Task: estimate the LDA result for a free-standing 2D crystal of ordered ReS₁.₅Se₀.₅ (remark: doubtful).
Answer: electron work function 4.6 eV

Q: What does PBE give for a free-standing 2D crystal of TiSnS₂Se₂ (+0.5% biaxial strain in its plane)?
A: The electron work function is 5.8 eV.

Q: What does optB88-vdW give for a sheet of TaSSe (remark: doubtful)?
A: The electron work function is 5.7 eV.

Task: estimate the PBEsol result for a free-standing 2D crystal of HfVTe₄.
Answer: electron work function 4.8 eV

Task: estimate the r2SCAN+rVV10 result for a sheet of MnC2N2S2.
Answer: electron work function 4.5 eV

Q: What does PBEsol give for a free-standing 2D crystal of PdNb₂S₆ (+3.6% biaxial strain in its plane)?
A: The electron work function is 5.9 eV.

Task: estimate the PBE result for a sheet of Pd5AlI2 (-0.75% uniaxial strain in its plane, at right angles to a shortest lattice vector).
Answer: electron work function 4.3 eV

Task: estimate the LDA result for a sheet of SnSTe (+1% biaxial strain in its plane) (remark: doubtful).
Answer: electron work function 6.0 eV

Task: estimate the PBE result for a free-standing 2D crystal of Hf₃NbSe₈.
Answer: electron work function 5.2 eV

Q: What does LDA give for a free-standing 2D crystal of HfNbS₄ (+1% biaxial strain in its plane)?
A: The electron work function is 5.7 eV.

Q: What does PBEsol give for a free-standing 2D crystal of NbWS₂Se₂ (-1% uniaxial strain along a shortest lattice vector) (remark: doubtful)?
A: The electron work function is 5.4 eV.

Task: estimate the PBE result for a free-standing 2D crystal of MoZrS₄.
Answer: electron work function 6.1 eV

Task: estimate the r²SCAN result for a free-standing 2D crystal of WAsBr (-0.5% biaxial strain in its plane).
Answer: electron work function 4.5 eV

Task: estimate the PBE result for a free-standing 2D crystal of C (+1% uniaxial strain in its plane, at right angles to a shortest lattice vector, other dimensions held).
Answer: electron work function 4.3 eV

Q: What does rSCAN give for a free-standing 2D crystal of NbSe₂ (-1.2% uniaxial strain in its plane, at right angles to a shortest lattice vector)?
A: The electron work function is 5.7 eV.

Q: What does RPBE give for a free-standing 2D crystal of FeBr₂ (+3% biaxial strain in its plane)?
A: The electron work function is 5.3 eV.

Task: estimate the PBE result for a free-standing 2D crystal of WS₂ (remark: doubtful).
Answer: electron work function 5.6 eV

Task: estimate the LDA result for a sheet of Ge (remark: doubtful).
Answer: electron work function 4.9 eV

Q: What does PBEsol give for a free-standing 2D crystal of WZrS₃Se (on the lattice of WMoS3Se) (remark: doubtful)?
A: The electron work function is 5.6 eV.

Task: estimate the revPBE result for a free-standing 2D crystal of VMo₂S₆.
Answer: electron work function 5.5 eV

Q: What does PBEsol give for a free-standing 2D crystal of TiSnTaS₆ (+1.2% biaxial strain in its plane) (remark: doubtful)?
A: The electron work function is 5.7 eV.

Q: What does WC give for a free-standing 2D crystal of ZrSnSe₄ (+1% uniaxial strain along a shortest lattice vector)?
A: The electron work function is 6.0 eV.

Task: estimate the WC result for a free-standing 2D crystal of Ti₂Pt₂S₄Te₃Se (on the lattice of Sn2Pt2S4Te3Se) (remark: doubtful).
Answer: electron work function 5.0 eV

Task: estimate the PBE result for a sheet of VSnS4.
Answer: electron work function 5.9 eV